Computed values

Within SCAN, HfCo2Si2(100) (space group I4/mmm, tetragonal) (3.7 Å film) is found to have a DOS near EF (about ±0.2 eV) of 0.710 states/eV per atom. Within DFT (PBEsol), a (010) slab of molybdenum diphosphide (MoP2) (space group Cmc21, orthorhombic) (16.7 Å film) is found to have a DOS near EF (about ±0.2 eV) of 0.241 states/eV per atom.